Computed values

| compound | case | method | remark | segregation energy from a substitutional site in bulk Al3Sc (negative if bound) (most stable site) [eV] |
|---|---|---|---|---|
| substitutional Si on the Al site at the Al3Sc(111)/Ti(0001) coincidence interface | 1 solute per 0.87 nm², 1:4 surface unit cell match, twist angle 0°, Ti strain -1.6% and -1.6% | DFT (r2SCAN) | not checked against measurements; an idealized interface, with no sites tried inside the Ti; a lower structure may exist; a lower, rearranged form isn't counted | -0.49 |
| Si_Sc substitutional defect at the coincidence-site interface of Al3Sc(111) and N-terminated WC-structured TaN(0001) | interfacial solute density of one atom per 0.87 nm², 1:4 surface cells in coincidence at 0°, TaN side strained by -1.6% and -1.6% | DFT (r2SCAN) | not checked against measurements; an idealized interface, with no sites tried inside the TaN | -0.73 |